Crystal & Symmetry & System & Method & Remark & Result \\
\hline
ordered In$_{2}$CS$_{0.5}$Se$_{0.5}$ & I-4 & - & PBEsol & - & conduction-band effective mass 0.05 m_e \\
Cs$_{2}$Al$_{2}$As$_{2}$S & C2/m & - & PET-OMAD-S (machine-learned potential) & - & softest optical mode frequency at q = 0 (negative if unstable) 33.61 1/cm \\
Na$_{2}$TlNbO$_{4}$ & I-42m & - & GAM & - & static k value 25.6 \\
FePtNi4 & P2/m & - & r²SCAN & - & average DOS within approximately ±0.4 eV of the Fermi level 0.803 states/eV per atom; spin polarization near the Fermi level -65.37 %; maximum zone-centre vibrational frequency of the computational cell 273.9 1/cm; highest spin magnetic moment among all atomic sites 3.292 μ_B \\
BaGaSi & P-6m2 & - & PET-OMAD-S (machine-learned potential) & - & mean atomic volume 25.8 A^3/atom \\
NbRuPdCu & Pmmm & - & r²SCAN & without LO-TO splitting & highest Γ-point phonon frequency 229 1/cm \\
YAlO$_{3}$ & Pnma & -1.6% isotropic strain within the (001) plane & HISS & - & theoretical E$_{g}$ 8.11 eV \\
Ti$_{3}$RhZn$_{2}$ & P4mm & - & r²SCAN & without LO-TO splitting & highest Γ-point phonon frequency 302 1/cm \\
NaLi$_{2}$VO$_{4}$ & I-42m & - & r²SCAN & - & softest optical mode frequency at q = 0 (negative if unstable) 134.5 1/cm; mean clamped-ion dielectric constant 3.035; zero-frequency electronic refractive index (directional average) 1.742 \\
ordered K$_{0.5}$Li$_{0.5}$NbO$_{3}$ & R3 & - & PBEsol & doubtful & hole effective mass (harmonic mean over directions) 2.375 m_e \\
ordered CuInS$_{0.5}$Te$_{0.5}$Se & C2 & - & PET-MAD-S 1.6 (machine-learned potential) & - & G$_{H}$ 20.87 GPa; Young's modulus (Voigt–Reuss–Hill average) 55.83 GPa; maximum zone-centre vibrational frequency of the computational cell 287.1 1/cm; Cu$_{2}$In$_{2}$SSe$_{3}$–Cu$_{2}$In$_{2}$STe$_{3}$ mixing energy (C2 endmembers as reference) 4.762 meV atom⁻¹; Hill-averaged Poisson ratio 0.338; longitudinal sound velocity v$_{l}$ (polycrystalline) 3.896 km s⁻¹ \\
ZrCoNiZn & F-43m & - & PBEsol & without LO-TO splitting & highest Γ-point phonon frequency 233 1/cm \\
cubic perovskite BaSiO$_{3}$ & Pm-3m & - & PBEsol & - & mean atomic volume 10.9 A^3/atom \\
LuCoPO & P4/nmm & - & HSE06 & - & average DOS within approximately ±0.2 eV of the Fermi level 0.140 states/eV per atom; spin polarization near the Fermi level 33.09 %; highest spin magnetic moment among all atomic sites 0.744 μ_B \\
Cu$_{3}$AlGa$_{2}$S$_{6}$ & C2/m & - & RS-DDH & - & theoretical E$_{g}$ 1.90 eV \\
BaSb2O4 & R-3m & - & G0W0+BSE & - & E$_{B}$ of the lowest-lying direct exciton 0.563 eV; lowest optically allowed excitonic transition energy 3.003 eV; BSE refractive index at 589 nm 2.509 \\